Calculated properties

V_O + 2 H near the amorphous SiO$_2$/amorphous InGaZnO$_4$ interface, model 2 (at a depth of 3.2 Å in amorphous InGaZnO$_4$ from interface 1) was studied in HSE06 (remark: one site in one model; a nearby site is lower; a lower state of another sort isn't counted; a lower structure may be missing; the passivant doesn't stay bonded at the defect; the defect moves or rebonds away from this site; an unsure charge correction; its depth differs with its charge; not checked against measurements), where its passivation reaction energy at the midgap Fermi level of amorphous InGaZnO$_4$, chemical potential set by H$_2$ molecules (negative if exothermic) equals -4.52 eV.